Calculated properties

With optB88-vdW//rev-vdW-DF2, we obtain for the reaction RuF5* + H* → RuF4* + HF* on Ru(0001) (remark: the same calculation in rev-vdW-DF2 missed its lab check; probably too high; only an estimate, as no saddle converged) an activation barrier from reactants adsorbed at infinite separation of 1.42 eV. With r2SCAN+rVV10//rev-vdW-DF2, we obtain for the reaction Mo(CH2CHCH2)* + O* → Mo(CH2CHCH)* + OH* on Mo(110) (remark: the same calculation in rev-vdW-DF2 missed its lab check) an activation barrier from reactants adsorbed at infinite separation of 1.30 eV. Calculations on the reaction Ir(CH2CHCH2)* + H* → Ir* + CH3CHCH2* on Ir(111) with optB88-vdW//rev-vdW-DF2 (remark: the same calculation in rev-vdW-DF2 missed its lab check; the saddle is only one stage's, and another may be higher; DFT didn't follow the whole path) yield an activation barrier from reactants adsorbed at infinite separation of 1.55 eV. Calculations on the surface reaction H2O(ads) + Cl(ads) → HCl(ads) + OH(ads) on Rh(111) with r2SCAN+rVV10//rev-vdW-DF2 (remark: the same calculation in rev-vdW-DF2 missed its lab check; only an estimate, as no saddle converged; the slab's lower magnetic state isn't used) yield an activation barrier from reactants adsorbed at infinite separation of 1.59 eV. Calculations on the reaction ScHBr2* + H* → ScBr2* + H2* on Al/Sc-terminated Al3Sc(111) with RPBE//rev-vdW-DF2 (remark: the saddle is only one stage's, and another may be higher; DFT didn't follow the whole path) yield an activation barrier from reactants adsorbed at infinite separation of 0.84 eV.